r²SCAN+rVV10 gives a neutral vacancy on the oxygen sublattice (site 1 of 3) in orthorhombic LiCr3O8 in Pnnm (48-atom cell) (remark: not the ground state) a net μ_spin per cell of 14 μB and a maximum spin magnetic moment on a single atom of 2.290 μB. PBE predicts that SnGeO4 in Cmmm has a unit cell dimension a of 6.524 Å, a unit cell dimension b of 6.637 Å and a c lattice constant of 3.077 Å.